## CaSn2Ge2Te5 (C2/m), temperature: 300
PET-OMAD, anharmonic (SCPH), static frequency at 300 K (on a structure that the potential relaxed and DFT didn't) results
static ω(Γ) of the lowest optical branch at T = 300 K (SCPH, MLIP): -12 cm-1

## PbCdF4 (P4/mmm), temperature: 300
PET-OMAD, anharmonic (SCPH), static frequency at 300 K (on a structure that the potential relaxed and DFT didn't) results
static ω(Γ) of the lowest optical branch at T = 300 K (SCPH, MLIP): 76 cm-1

## Na2Li2Cu2Se3 (Immm), temperature: 300
PET-MAD, anharmonic (SCPH), static frequency at 300 K, on a structure that the potential relaxed and DFT didn't results
static ω(Γ) of the lowest optical branch at T = 300 K (SCPH, MLIP): 54 cm-1

## Ca3SiO (P63/mmc), temperature: 300
PET-OMat, anharmonic (SCPH), static frequency at 300 K, on a structure that the potential relaxed and DFT didn't results
static ω(Γ) of the lowest optical branch at T = 300 K (SCPH, MLIP): -17 cm-1

## Li2CuSi2 (I41/amd), temperature: 300
PET-OMAD, anharmonic (SCPH), static frequency at 300 K, on a structure that the potential relaxed and DFT didn't results
static ω(Γ) of the lowest optical branch at T = 300 K (SCPH, MLIP): 126 cm-1

## YScTe3 (Fddd), temperature: 300
PET-OMat, anharmonic (SCPH), static frequency at 300 K, on a structure that the potential relaxed and DFT didn't results
static ω(Γ) of the lowest optical branch at T = 300 K (SCPH, MLIP): 36 cm-1

## PbBr2 (I41/amd), temperature: 300
PET-OMAD, anharmonic (SCPH), static frequency at 300 K (on a structure that the potential relaxed and DFT didn't) results
static ω(Γ) of the lowest optical branch at T = 300 K (SCPH, MLIP): 24 cm-1

## LiCd4P3 (R-3m), temperature: 300
PET-OMAD, anharmonic (SCPH), static frequency at 300 K (on a structure that the potential relaxed and DFT didn't) results
static ω(Γ) of the lowest optical branch at T = 300 K (SCPH, MLIP): -15 cm-1